crystal & space group & system & method & remark & isotropic hyperfine coupling constant of ¹⁷⁷Hf [MHz] & axial part (A∥ − A_iso)/2 of the ¹⁷⁷Hf hyperfine tensor [MHz] \\
\hline
HfO2 (hafnia) & Pca2_1, orthorhombic & hydrogen interstitial adjacent to nitrogen substituting for oxygen, charge +1, spin 1/2, on the O site with 3 Hf at a mean 2.10 Å, about C1 symmetry, nucleus: Hf with 6 O at 2.05 to 2.20 Å, 1 N at 2.13 Å and 1 H at 2.56 Å, 2.13 Å from the atom with the most spin & PBEsol on HSE06 geometries & this charge is never the stable one; the electron may be partly the host's own; the isotropic part lacks core polarization & -14.6 & 1.45 \\